formula; space group; case; method; result
L10 NiFe; P4/mmm; (110) surface, 5.2 Å film; GGA-PBE; work function 4.49 eV
sperrylite (platinum diarsenide); -; iridium dopant on a platinum site, 1 in 8; GGA-PBE; "lattice constant a 6.052 Å; mean distance from the doped site to its 6 nearest neighbours 2.489 Å; change in volume per atom -0.304 %"